Simulation summary

amorphous In-Ga-Zn-O (In:Ga:Zn = 2:3:1), O atom (bonded to 1 In, 1 Ga and 2 Zn; 2.53 Å from the defect) at interstitial H (charge -1; as H on metal; nearest metals In at 1.8 Å, Zn at 1.9 Å, Ga at 2.3 Å, In at 2.6 Å and In at 3.5 Å) | r²SCAN (remark: such values missed their lab check; a learned potential made the glass; usually not the lowest form at this charge; includes a lasting rearrangement of the glass) | ¹⁷O NMR quadrupolar coupling parameter C_Q -2.97 MHz | asymmetry η_Q of the quadrupole coupling tensor 0.87
non-crystalline Ga-Zn oxide of metal composition Ga:Zn = 1:5, O atom (bonded to 1 Ga and 3 Zn at 1.83 to 2.44 Å), defect-free, quenched sample 7 | r²SCAN with semicore states (remark: such values missed their lab check; a learned potential made the glass) | ¹⁷O NMR quadrupolar coupling parameter C_Q 3.51 MHz
amorphous In-Ga oxide (In:Ga = 1:5), O atom (neighbours Ga at 1.83 Å (which has 4 O), Ga at 1.89 Å (4 O), Ga at 2.14 Å (5 O); 1.45 Å from the defect) at an O vacancy (charge +2; the missing O was bonded to 1 In and 2 Ga; nearest metals Ga at 1.7 Å, Ga at 2.3 Å, In at 2.5 Å, Ga at 3.0 Å and Ga at 3.2 Å) | HSE06 on r²SCAN geometries (remark: such values missed their lab check; a learned potential made the glass) | ¹⁷O NMR quadrupolar coupling parameter C_Q 6.04 MHz | asymmetry η_Q of the quadrupole coupling tensor 0.77
non-crystalline Ga-Zn oxide of metal composition Ga:Zn = 5:1, O atom (bonded to 3 Ga and 1 Zn; to 3 Ga without the defect; 2.70 Å from the defect) at an O vacancy holding one H (charge -1; as H on metal; the missing O was bonded to 2 Ga and 1 Zn; nearest metals Ga at 1.4 Å, Ga at 1.8 Å, Zn at 2.8 Å, Ga at 3.2 Å and Ga at 3.3 Å) | r²SCAN (remark: such values missed their lab check; a learned potential made the glass; metals trap two of the electrons) | ¹⁷O NMR quadrupolar coupling parameter C_Q -2.18 MHz | asymmetry η_Q of the quadrupole coupling tensor 0.30
amorphous In-Zn oxide (In:Zn = 1:1), O atom (bonded to 3 In and 1 Zn; 2.92 Å from the defect) at an O vacancy holding two H (charge +2; as one H on metal and a hydroxyl; the missing O was bonded to 2 In and 2 Zn; nearest metals Zn at 1.9 Å, In at 2.1 Å, Zn at 2.6 Å, In at 3.0 Å and In at 3.6 Å) | HSE06 on r²SCAN geometries (remark: such values missed their lab check; a learned potential made the glass) | ¹⁷O NMR quadrupolar coupling parameter C_Q -3.66 MHz
amorphous In-Ga-Zn oxide (In:Ga:Zn = 3:1:1), O atom (bonded to 3 In and 1 Zn; 2.64 Å from the defect) at an O vacancy (charge 0; the missing O was bonded to 2 In and 2 Zn; nearest metals Zn at 1.4 Å, Zn at 1.5 Å, In at 2.4 Å, In at 2.6 Å and Zn at 3.6 Å) | LAK on r²SCAN geometries (remark: such values missed their lab check; a learned potential made the glass) | ¹⁷O NMR quadrupolar coupling parameter C_Q 2.35 MHz
amorphous In-Ga-Zn-O (In:Ga:Zn = 10:1:1), O atom (bonded to 2 In and 1 Ga; 2.89 Å from the defect) at an O vacancy with one H 2.6 Å away (charge -1; as H on metal; the missing O was bonded to 3 In; the metals nearest to the vacant site are In at 1.9 Å, In at 2.2 Å, In at 2.3 Å, In at 2.9 Å and Zn at 3.2 Å) | HSE06 on r²SCAN geometries (remark: such values missed their lab check; a learned potential made the glass; it may ionize in a larger cell; metals trap two of the electrons, and in HSE06 such forms are almost never as stable as charge +1) | ¹⁷O NMR quadrupolar coupling parameter C_Q 3.93 MHz
amorphous In-Zn oxide (In:Zn = 1:5), O atom (bonded to 2 In and 2 Zn; 3.40 Å from the defect) at an O vacancy (charge 0; the missing O was bonded to 4 Zn; nearest metals Zn at 1.6 Å, Zn at 1.7 Å, Zn at 1.8 Å, Zn at 2.0 Å and Zn at 3.4 Å) | LAK on r²SCAN geometries (remark: such values missed their lab check; a learned potential made the glass) | ¹⁷O NMR quadrupolar coupling parameter C_Q 1.80 MHz